Calculated properties

compound  symmetry  method  splitting of the top two valence bands [eV]
monoclinic K₆BrCl₅  C2/m, monoclinic  r2SCAN+rVV10  0.00
C12H16Cl2O2  P21/c  r2SCAN+rVV10  0.00
Pm3AgO6  P-1  r²SCAN  0.06
tetragonal Na₂CaSbH  P4/mmm, tetragonal  r²SCAN  0.00
orthorhombic CuPO₄  Pnma, orthorhombic  r²SCAN  0.00
Na2UTe2O10  C2/m  r²SCAN  0.00
Cs8O3Br2  C2/m  r2SCAN+rVV10  0.00
rhombohedral AcBiCd₂O₆  R3, rhombohedral  r²SCAN  0.00
monoclinic Tl₂Hg₃F₈  C2/m, monoclinic  r²SCAN  0.06
monoclinic K₂Sc₂HfS₆  C2/m, monoclinic  r²SCAN  0.00
rhombohedral Cs₄Pr₃BiS₈  R3̄m, rhombohedral  r2SCAN+rVV10  0.22
monoclinic SrIrF₅  C2/c, monoclinic  r²SCAN  0.05
C6H7Br2NO  P21/c  r2SCAN+rVV10  0.09
hexagonal CsRbY₂S₄  P6̄m2, hexagonal  r2SCAN+rVV10  0.00
RbBe2Br5  C2  r2SCAN+rVV10  0.00
cubic ordered Rb₀.₇₅K₀.₂₅Br  Pm3̄m, cubic  r2SCAN+rVV10  0.00